Computed values

rutile SnO2 (space group P42/mnm), Ga on Sn's site, charge -1
functional: PBEsol
d_Ga–O (6 nearest O): 2.02 angstrom
spring constant along the Ga–O axis for each of the 6 nearest O atoms: 2.4 eV/Å²

baddeleyite (zirconium(IV) oxide), gallium incorporated on the zirconium sublattice, q = -1
functional: r2SCAN
7th shortest Ga–O interatomic distance: 2.72 angstrom
Ga–O stretching force constant for the 7th nearest O atom: -1.7 eV/Å²

alpha-gallium sesquioxide
functional: HSE06
d_Ga–O (3 nearest O): 1.92 angstrom
spring constant along the Ga–O axis for each of the 3 nearest O atoms: 6.3 eV/Å²
d(Ga–O) for the 4th–6th nearest O atoms: 2.08 angstrom
Ga–O stretching force constant for the 4th to 6th nearest O atoms: 1.1 eV/Å²

bixbyite diindium trioxide (space group Ia-3), gallium incorporated on the indium sublattice, In(S6) site, q = 0
functional: r2SCAN
d_Ga–O (6 nearest O): 2.05 angstrom
spring constant along the Ga–O axis for each of the 6 nearest O atoms: 1.6 eV/Å²